First-principles data

[HSE06] La2Ir2Cu in Immm, No. 71 (remark: doubtful: it includes the strain energy of another functional's geometry): ΔE_f = -0.62 eV/atom